First-principles data

interstitial O in non-crystalline InGaZnO<sub>4</sub>, at a site where it rests at charge 0 as a peroxide ion, with O bonded to Ga at 1.96 Å, Zn at 2.07 Å, In at 2.38 Å, and O bonded to Ga at 2.05 Å, Ga at 2.12 Å, In at 2.38 Å
functional: DFT-r2SCAN
remark: a learned potential made the glass; not checked against measurements, and a related check on crystals missed; a single hole may be bound too weakly; one site in one model; includes a lasting rearrangement of the glass
(0/−1) CTL below the CBM: 0.80 eV
(−1/−2) CTL below the CBM: 1.04 eV
(0/−1) CTL above the VBM: 0.74 eV
(−1/−2) CTL above the VBM: 0.50 eV